Computed values

| Compound | Space group | Case | Functional | Substitutional energy [eV] |
|---|---|---|---|---|
| half-Heusler TiPtGe | F-43m | Cu substituting for Pt, 1 in 8 | PET-OMat-S+D3(BJ) (machine-learned potential) | 1.91 |